crystal & symmetry & case & functional & remark & result \\
\hline
c-boron arsenide & - & interstitial silver, optimal growth conditions for doping, Ag at 0 eV on a chemical-potential scale where the pure element is 0 & r2SCAN with HSE06 band edges + a hydrogenic model with r2SCAN's band mass & a lower state may be missing; not checked against measurements & charge-state 0 formation energy (E_F at the VB maximum) 7.37 eV \\
monoclinic HfO2 & P21/c & Ca on Hf's site next to S on O's site, charge -1, spin 1/2, on the O site with 3 Hf at a mean 2.08 Å, about C1 symmetry, nucleus: O with 3 Hf at 2.08 to 2.15 Å, 2.57 Å from the atom with the most spin & PBEsol on HSE06 geometries & this charge is never the stable one & ¹⁷O isotropic hyperfine coupling constant -5.79 MHz; ¹⁷O dipolar hyperfine coupling T (A∥ = a_iso + 2T) -5.93 MHz; net spin within the atom's Voronoi cell 0.038 electrons \\